| formula | case | theory | remark | barrier to permeation (highest point of the easiest path through the glass, relative to the free gas) [eV] |
|---|---|---|---|---|
| organosilicate glass (SiCOH) with two methyl groups to three Si (modelled as Si27C18O45H54) | one NO molecule, at one cell's bottleneck, centred 1.74 Å from the nearest atom of the undisturbed glass, closest contact O to H 2.51 Å | r2SCAN on r2SCAN+rVV10 geometries | not checked against measurements; the glass is a bond-switching model; the search can miss sites where the gas takes an electron or reacts; what the saddle joins is unconfirmed; the top is approximate, as no saddle converged | 0.07 |